{"formula": "m-HfO2", "case": "zirconium–zirconium defect pair (Zr_{Hf}–Zr_{Hf}), charge -1, spin 1/2, about C1 symmetry, nucleus: Hf with 7 O at 2.03 to 2.25 Å, 3.35 Å from the atom with the most spin", "xc": "DD-PBE0 on HSE06 geometries", "net spin within the atom's Voronoi cell [electrons]": 0.033}
{"formula": "monoclinic O2Zr", "case": "germanium–lanthanum defect pair (Ge_{Zr}–La_{Zr}), defect charge 0, electron spin 1/2, point symmetry ~C1", "xc": "DD-PBE0 on HSE06 geometries", "remark": "a lower, rearranged state exists", "total spin-up minus spin-down population of the Ge atoms [electrons]": 0.00, "total spin-up minus spin-down population of the La atoms [electrons]": 0.01, "total spin-up minus spin-down population of the O atoms [electrons]": 1.02, "total spin-up minus spin-down population of the Zr atoms [electrons]": -0.03}
{"formula": "alpha-cristobalite SiO2 (101) (fluorine coverage: 4.9 atoms/nm²)", "case": "one impact of a neutral 50 eV Ar atom, impinging normally, impact parameters 0.67 Å (F, 0.9 Å above the top) and 1.21 Å (Si, 0.6 Å below the top), slab 0 K, at the peak-force instant for the projectile", "xc": "r²SCAN+rVV10 on r²SCAN geometries", "remark": "not checked against measurements; one trajectory, not a mean", "PE vs. resting slab + distant projectile [eV]": 15.97}
{"formula": "cyclo[C(O)CHCH2CHCHCHCHCH] adsorbed on Rh(100)", "xc": "rev-vdW-DF2", "sum of net atomic Bader charges over the adsorbate [e]": -0.57, "ΔWF on adsorption, 1.16 nm² per adsorbate [eV]": -0.93, "maximum harmonic vibrational wavenumber of the adsorbate [1/cm]": 3030}
{"formula": "the aqueous conversion of [Y(H2PO4)2(H2O)6]⁺ (square antiprismatic, singlet, ligand bound by 2 phosphoryl O, protonated at phosphoryl O ×4) to [Y(H2PO4)2(H2O)7]⁺ (capped square antiprismatic, singlet, ligand bound by 2 phosphoryl O, protonated at phosphoryl O ×4)", "case": "balanced by liquid water; ligand, in any protonation state: phosphate", "xc": "ωB97M-V/SMD//B3LYP-D4 with 12 explicit outer waters and a learned potential's vibrations", "remark": "not checked against measurements; unsure by about 10 kJ/mol", "standard-state Gibbs free energy change (25 °C) [kJ/mol]": 40.0}
{"formula": "wurtzite AlN", "case": "silicon atom occupying a nitrogen lattice site (Si_{N}), 1 × 10^20 defects per cm^3, each with charge +1 and 2 unpaired electrons, no scattering by free carriers, mean over crystal directions", "xc": "r²SCAN + T-matrix and Boltzmann transport", "remark": "this method missed its lab check on dopants that give free carriers; the defect's scattering is probably a little low; leaves out scattering by the defect's spin or reorientation", "thermal conductivity (lattice part, 200 K) [W m-1 K-1]": 118, "thermal conductivity (lattice part, 400 K) [W m-1 K-1]": 77.3, "thermal conductivity (lattice part, 600 K) [W m-1 K-1]": 59.5}
{"formula": "Ru(0001), with a quarter layer of O in hcp hollows (2×2)", "case": "surface Ru atom (bonded to 9 Ru, and to O of the adsorbate; 1.2 Å below the adsorbate-free surface's top heavy atom) beside intact adsorbed SO2, coverage 0.99 per nm²", "xc": "PBEsol ΔSCF on r²SCAN+rVV10 geometries", "BE(Ru 3d5/2) relative to the Fermi edge with single-line experimental calibration [eV]": 279.77, "Ru 3d5/2 chemical shift referenced to the substrate's own Ru 3d5/2 line [eV]": -0.23}
{"formula": "Si(110), with one H on each top Si atom", "case": "etch step I2(g) → I (on the site's neighbour I) + I (on the site's neighbour Si), with the surface's Si-Si (the named bond) parted (the first reaction of I2 near the Si-Si chain bond of (*Si)(*SiH)SiI2; once the site has reacted with 1 HI), 1.25 nm² cell", "xc": "rev-vdW-DF2//r²SCAN+rVV10", "remark": "r2SCAN+rVV10 missed its lab check on barriers; a barrierless path may exist; a lower path may exist; another bond may react more easily", "activation barrier relative to the adsorbed reactants [eV]": 1.17, "ΔE_TS vs. isolated reactants [eV]": 0.48, "activation energy of the reverse reaction [eV]": 0.60}